DFT results

According to r2SCAN meta-GGA, ZrTi2Co3(213) surface (space group P4/mmm, #123) has a surface energy σ of 2.4 J/m².
At the r2SCAN meta-GGA level, a H interstitial (H_i) in iridium pernitride (space group P21/c, #14) shows a binding energy of a single interstitial H atom of -1.75 eV, a relaxation volume Ω_rel of an interstitial hydrogen atom of 3.7 Å^3 and a change in the cell's net magnetic moment due to a single hydrogen interstitial of 1 μ_B.
At the r²SCAN+rVV10 level, InSn2Sb (space group I-42d, #122) shows a shear modulus of 21 GPa and a modulus of elasticity of 54 GPa.
According to r2SCAN meta-GGA, BaP10(010) surface (space group Cmc21, #36) has a surface energy σ of 0.3 J/m².
According to r²SCAN+D4, Ti2AsTe2 (space group R-3m, #166) has a mean atomic volume of 23 Å³ per atom.
According to r2SCAN meta-GGA, Sr5Fe5O14(111) surface (space group C2/m, #12) has a surface energy σ of 1.1 J/m².
According to rev-vdW-DF2, Bi2SnTe4 (space group R-3m, #166) has a mean atomic volume of 34 Å³ per atom.
According to HSE06 hybrid DFT, SrPbO2 (space group Pmmn, #59) has a calculated minimum vertical gap between the valence and conduction bands of 2.10 eV and a calculated band-gap energy (incl. SOC) of 2.07 eV.